Computed values

crystal & symmetry & system & method & remark & surface energy σ [J m-2] \\
\hline
monoclinic Ni3IrSi4(011) slab & P2_1/m & spin-paired calculation & RPBE & - & 1.53 \\
tetragonal Ti2Mo3Si3(121) slab & I4/m & - & DFT (r2SCAN) & - & 2.46 \\
cubic Pr3Sn(110) slab & Pm-3m & - & DFT (r2SCAN) & - & 1.01 \\
monoclinic Pd5Te7(001) slab & C2/m & - & DFT (r2SCAN) & - & 0.32 \\
cubic Ir3Sn7(111) slab & Im-3m & - & DFT (r2SCAN) & - & 0.78 \\
tetragonal Y5SbTe4(001) slab & I4/mmm & - & DFT (r2SCAN) & - & 0.33 \\
monoclinic Y8C3O2(221) slab & C2/m & - & DFT (r2SCAN) & - & 0.98 \\
Y2Rh2Zn & Immm & (011) surface & DFT (r2SCAN) & - & 1.44 \\
Cd2Ge2AsP3 & C2 & (30-1) surface & DFT (r2SCAN) & - & 0.70 \\
monoclinic In7GaSi8O28(100) slab & C2 & - & DFT (r2SCAN) & - & 1.04 \\
trigonal TaVC(01-12) slab & P3m1 & - & DFT (r2SCAN) & - & 2.92 \\
Rb6OBr4 & R-3c & (11-20) surface & r2SCAN+rVV10 & - & 0.21 \\
hexagonal Al3BC3(21-30) slab & P6_3/mmc & - & DFT (r2SCAN) & - & 1.94 \\
InGaTe & I41md & (105) surface & DFT (r2SCAN) & - & 0.37 \\
cubic In2V2O7(211) slab & Fd-3m & - & DFT (r2SCAN) & perhaps lowered by a distortion & 0.83 \\
U2Tc & Cmmm & (131) surface & r2SCAN+rVV10 & - & 2.03 \\